tetragonal Be1 C2 Ca1 O6 (space group #81)
functional: r2SCAN meta-GGA
theoretical density: 2.02 g/cm^3
E_coh: 5.98 eV atom⁻¹